First-principles data

SiBr* → Br* + Si* on Mo(110) by harmonic transition-state theory on RPBE//rev-vdW-DF2 (remark: the saddle is mainly another motion than the bond's breaking) => 200 °C forward rate constant, log10(k/s⁻¹) 8.3, 300 °C forward rate constant, log10(k/s⁻¹) 9.0, 400 °C forward rate constant, log10(k/s⁻¹) 9.4, log10 of the site-normalized backward rate constant in s⁻¹ at unit coverages, 300 °C 3.5
elementary step CHNC(CH3)NC* + O* → CNC(CH3)NC* + OH* on Ru(10-15) by RPBE//rev-vdW-DF2 => transition-state energy relative to the separately adsorbed reactants 1.35 eV